Simulation summary

When C$_2$CuK [P4$_2$/mmc] is calculated with hybrid DFT (HSE06) (remark: doubtful), the hole conductivity effective mass (directional harmonic mean) is 1.183 m0.